{"compound": "rhombohedral Sn4PrLa3O14", "space_group": "No. 166", "method": "r2SCAN", "bulk modulus [GPa]": 174}
{"compound": "trigonal GaZnON", "space_group": "No. 156", "system": "temperature: 300, grain: 20", "method": "Boltzmann equation in r²SCAN", "direction-averaged lattice contribution to the thermal conductivity at room temperature from Boltzmann transport theory at the r2SCAN level [W/m-K]": 69.54, "lowest directional κ_L at room temperature (r2SCAN, phonon BTE) [W/m-K]": 61.97, "lattice thermal conductivity anisotropy ratio κ_max/κ_min at room temperature (BTE, r2SCAN)": 1.18, "r2SCAN BTE mode-averaged phonon linewidth normalized by frequency at room temperature [%]": 0.74, "proportion of κ_L due to wave-like phonon tunnelling at room temperature (Boltzmann equation, r2SCAN) [%]": 0.09, "r²SCAN κ_l,avg at room temperature and grain size d = 20 nm [W/m-K]": 10.9}
{"compound": "cubic GaErRb2F6", "space_group": "No. 225", "method": "HSE06", "remark": "4f levels left out", "calculated energy band gap [eV]": 5.02}
{"compound": "cubic FeMnSi2", "space_group": "No. 225", "system": "(211) facet", "method": "r2SCAN", "E_vac − E_F [eV]": 4.57}